| formula | space group | case | method | EA [eV] |
|---|---|---|---|---|
| GeSiO4 | #65 | (010) surface plane, d_slab = 6.2 Å | rev-vdW-DF2 | 5.87 |